Computed values

Mo on CdZnTe2(110) by r2SCAN → interfacial energy γ 1.46 J/m2
ScRh/AlGaN2 (0001) contact by r2SCAN → interfacial energy γ 1.05 J/m2
In/ZnSe (001) contact by r2SCAN → interfacial energy γ -0.07 J/m2
HfRh3/Ge (111) contact by r2SCAN → interfacial energy γ 0.45 J/m2
CoSi/Si (111) contact, with segregated In by r2SCAN → interfacial energy γ 1.55 J/m2
Ti5Si3/diamond (111) contact by r2SCAN → interfacial energy γ 3.23 J/m2
LaZn4/GaSb (001) contact by r2SCAN → interfacial energy γ -0.90 J/m2
Sn/diamond (001) contact by r2SCAN → interfacial energy γ 4.28 J/m2